Calculated properties

At the DFT (r2SCAN) level, TaLa₂ON₃ [Immm] shows a conduction-band effective mass of 0.33 m_0.
According to DFT (r2SCAN), ZnMg₃O₄ [Cmmm] has a conduction-band effective mass of 0.34 m_0.